First-principles data

CH3C(O)NCH2* + O* → CH3C(O)NCH* + OH* step on the (0001) surface of Ru / rev-vdW-DF2 (remark: not checked against measurements) / energy of reaction with all species adsorbed separately: 0.70 eV